formula & symmetry & functional & formation energy [eV per atom] \\
\hline
BaNp$_{4}$O$_{12}$ & C2/m & r2SCAN+U & -3.06 \\